Calculated properties

At the r²SCAN level, Rh₄CaGe₆ [I4̄2m, #121] shows a worst-axis resistivity scaling figure of merit ρ0 × λ of 127 ×10⁻¹⁶ Ω m².
At the r²SCAN level, Nb₂Ti₄C₃Sb₃ [C2/c, #15] shows a worst-axis resistivity scaling figure of merit ρ0 × λ of 21.8 ×10⁻¹⁶ Ω m².
At the r²SCAN level, AlPd₂MgSr₂ [Ibam, #72] shows a worst-axis resistivity scaling figure of merit ρ0 × λ of 45.6 ×10⁻¹⁶ Ω m².
According to r²SCAN, AlAuCu₆ [P6̄m2, #187] has a worst-axis resistivity scaling figure of merit ρ0 × λ of 11.8 ×10⁻¹⁶ Ω m².
According to r²SCAN, NbScSi [I4/mmm, #139] has a worst-axis resistivity scaling figure of merit ρ0 × λ of 30.0 ×10⁻¹⁶ Ω m².
According to r²SCAN, GaIr₂Sr₂ [C2/c, #15] has a worst-axis resistivity scaling figure of merit ρ0 × λ of 36.2 ×10⁻¹⁶ Ω m².
According to r²SCAN, LaCuP2 [Fmm2] has a worst-axis resistivity scaling figure of merit ρ0 × λ of 311 ×10⁻¹⁶ Ω m².
According to r²SCAN, Rh₂Hf₃C₂ [I4/mmm, #139] has a worst-axis resistivity scaling figure of merit ρ0 × λ of 236 ×10⁻¹⁶ Ω m².